1. orthorhombic Pd2B [Pnnm]: r2SCAN bulk modulus B 185 GPa
2. ZnHf2Se4 [Fd-3m]: r2SCAN bulk modulus B 80 GPa
3. hexagonal PaNi3 [P6_3/mmc]: r2SCAN bulk modulus B 179 GPa
4. Co4Be16Al3 [P-43m]: r2SCAN bulk modulus B 141 GPa
5. Ca3LaInO4 [I4mm]: r2SCAN bulk modulus B 96 GPa
6. tetragonal TaVO4 [I4_1/a]: r²SCAN+U bulk modulus B 227 GPa
7. cubic Mg2Ni20GeB6 [Fm-3m]: r2SCAN bulk modulus B 218 GPa
8. ErCo2B2 [I4/mmm]: r2SCAN bulk modulus B 157 GPa
9. skutterudite Co2Ge3Te3 [R-3]: r2SCAN bulk modulus B 92 GPa
10. trigonal K3C4S [P3m1]: r²SCAN+rVV10 bulk modulus B 39 GPa
11. tetragonal Mg2VIr3 [P4/mmm]: r2SCAN bulk modulus B 189 GPa
12. hexagonal Hf5Ge3N [P6_3/mcm]: r2SCAN bulk modulus B 165 GPa
13. cubic LiBiTe2 [Fd-3m]: r²SCAN+rVV10 bulk modulus B 34 GPa
14. tetragonal Na2Si3B12 [P4_2/mmc]: r²SCAN+rVV10 bulk modulus B 153 GPa
15. NiAs-type nickel(II) telluride: r²SCAN+rVV10 bulk modulus B 112 GPa; vs measured: bulk modulus = 103 GPa
16. GeTeO4 [P21/m]: r²SCAN+rVV10 bulk modulus B 38 GPa
17. tetragonal BeGa2GeP4 [I-42m]: r²SCAN+rVV10 bulk modulus B 91 GPa
18. rhombohedral Li4TaNb3O12 [R3]: r2SCAN bulk modulus B 121 GPa
19. rhombohedral Nb2CN [R-3m]: r2SCAN bulk modulus B 305 GPa
20. ScWMoB6 [Pbam]: r2SCAN bulk modulus B 265 GPa
21. Be7SiN6 [Pmm2]: r2SCAN bulk modulus B 235 GPa
22. rhombohedral KGe2Si5Sb [R3m]: r²SCAN+rVV10 bulk modulus B 53 GPa
23. KCu3O4 [P4/mmm]: r²SCAN+U bulk modulus B 61 GPa
24. monoclinic PbSc3Te6 [C2/m]: PBEsol bulk modulus B 30 GPa